DFT results

crystal	space group	method	crystallographic density Dx [g/cm^3]	formation energy ΔEcp relative to the most competing phases [meV per atom]	cohesive energy [eV atom⁻¹]
TaNbO5	I4/mmm, No. 139	DFT-r2SCAN	5.92	26	7.05